tetragonal Mn$_{3}$CrMo$_{4}$ in P4/mmm, tetragonal / DFT-PBEsol / mean atomic volume: 13.0 Å³/atom
triclinic LuSeO$_{3}$F in P$\bar{1}$, triclinic, (001)-plane biaxial strain: -1.5% / PBE0 / computed minimum direct band gap: 6.729 eV
Ga5SiTe4 in I4/m / PET-OMat-S (machine-learned potential) (remark: without LO-TO splitting) / highest-frequency Γ mode without LO–TO splitting: 351 cm⁻¹
tetragonal Au$_{2}$Cr in I4/mmm, tetragonal, -1.2% strain applied along the [001] axis / LDA (VWN) / magnetic moment per atom: 0.00 Bohr magnetons per atom
monoclinic C$_{10}$H$_{2}$Cl$_{2}$O$_{2}$S$_{2}$ in C2/c, monoclinic / rVV10 (remark: doubtful) / CBM effective mass: 3.64 m0
rhombohedral Hg$_{3}$Be$_{2}$Se$_{2}$Te$_{3}$ in R3m, rhombohedral / DFT-r2SCAN / mean atomic volume: 27.9 Å³/atom
cubic Mo$_{2}$Ti in Fd$\bar{3}$m, cubic / DFT-r2SCAN / average DOS within approximately ±0.2 eV of the Fermi level: 0.528 states/eV per atom
triclinic C$_{7}$H$_{7}$NO$_{3}$Se in P$\bar{1}$, triclinic / HSE06+D3 / computed minimum direct band gap: 3.029 eV
orthorhombic InMgCl$_{5}$ in Immm, orthorhombic / MS0 / E$_{f}$: -1.36 eV/atom
HgZn5S4Te2 in R3 / DFT-HSE06 / computed minimum direct band gap: 1.635 eV
tetragonal CoTi$_{2}$Si$_{2}$ in P4/mbm, tetragonal / optB88-vdW / mean atomic volume: 13.8 Å³/atom
MnAu3Ga in P21/m, no spin / DFT-PBEsol / length of lattice vector a: 4.776 Å / lattice parameter b: 4.470 Å / unit-cell parameter c: 7.514 Å / crystal density: 15.47 g cm⁻³ / nearest-neighbor distance averaged over all atoms: 2.662 Å
trigonal TiCdInCl$_{6}$ in P312, trigonal / DFT-PBEsol / G$_{H}$: 7.21 GPa / VRH-averaged elastic modulus E: 19.33 GPa / elastic stiffness constant C$_{11}$: 43.44 GPa / elastic stiffness constant C$_{12}$: 25.80 GPa / elastic stiffness constant C$_{13}$: 14.62 GPa / elastic stiffness constant C$_{33}$: 16.78 GPa
rhombohedral SnZnPb$_{2}$S$_{4}$ in R$\bar{3}$m, rhombohedral, using the Pb$_{2}$CdSnS$_{4}$ cell parameters / DFT-r2SCAN / computed minimum direct band gap: 0.524 eV
orthorhombic Rh$_{5}$Hf in Cmmm, orthorhombic, (001)-plane biaxial strain: +1% / DFT-PBEsol / mean atomic volume: 14.5 Å³/atom
BaPbTiNbO6 in I4/mmm / LAK / average DOS within approximately ±0.4 eV of the Fermi level: 0.245 states/eV per atom
orthorhombic ordered Hf$_{0.25}$Ti$_{0.75}$O$_{2}$ in Immm, orthorhombic, +1.6% strain applied along the [100] axis / DFT-PBEsol / mean atomic volume: 10.9 Å³/atom
tetragonal Ni$_{4}$Si in P4/nmm, tetragonal / GAM (remark: doubtful: it includes the strain energy of another functional's geometry) / E$_{f}$: -0.22 eV/atom
B19 IrW / BLYP / average DOS within approximately ±0.2 eV of the Fermi level: 0.679 states/eV per atom / ⟨v$_{F}$⟩: 5.522 10⁵ m/s
tetragonal NbTiHfGe in P4mm, tetragonal / PET-MAD-S 1.6 (machine-learned potential) / B$_{0}$: 121 GPa
monoclinic salt of tartar in P2$_{1}$/m, monoclinic / DFT-r2SCAN / computed bandgap: 4.19 eV
trigonal Zr$_{2}$HfS$_{6}$ in P$\bar{3}$1m, trigonal, using the HfTi$_{2}$S$_{6}$ cell parameters / r2SCAN+D3(BJ) / computed bandgap: 0.67 eV
monoclinic silicon monotelluride in C2, monoclinic / rVV10 / mean atomic volume: 31.3 Å³/atom
Sr4PBiS in I4mm, at 3 GPa / DFT-r2SCAN / computed minimum direct band gap: 1.139 eV